thermal ALD of MoSi2 on Mo/Si-terminated tetragonal MoSi2(110) from Mo((CH3)3CN)2(N(CH3)2)2, then Si2H6, doses: 10 Pa for 2 s then 100 Pa for 10 s, with 5 s purges / a mean-field microkinetic model on optB88-vdW//rev-vdW-DF2 (worse than guessing on published processes) (remark: this model missed its lab check; growth from the precursor alone may be false; the model has no sink for the precursor's carbon, so any that stays limits growth; saturation is unsure, as dense layers rebuild the surface; no growth of MoSi2, with solid C favoured; that may be false, as this functional puts deposition too far uphill; not yet steady) / net Mo growth per cycle (200 °C): 0.012 atoms/nm² / net Si growth per cycle (200 °C): 0.024 atoms/nm² / net Mo growth per cycle (300 °C): 0.00 atoms/nm² / net Si growth per cycle (300 °C): 0.0094 atoms/nm²